First-principles data

crystal  system  theory  remark  defect effective U parameter centered on charge state +1 [eV]  defect effective U parameter centered on charge state 0 [eV]  defect effective U parameter centered on charge state -1 [eV]
a C vacancy near the interface of SiO2 on the polar faces of 4H-SiC  3.1 Å into the 4H-SiC from interface 2, the C face, (000-1), of 4H-SiC against SiO2, at a site bonded to 4 Si  hybrid DFT (HSE06)  one site in one model; the carrier is trapped on other atoms nearby; this method missed its lab check  0.24  1.02  0.21